{"formula": "tetragonal ordered Sr0.5Ba0.5F2", "sg": "P4/mmm, No. 123", "xc": "HSE06@PBE", "computed lowest direct bandgap [eV]": 8.877}
{"formula": "orthorhombic Ca2SrTi3O9 (calcium strontium titanium oxide)", "sg": "Amm2, No. 38", "xc": "vdW-DF-cx", "computed lowest direct bandgap [eV]": 2.358}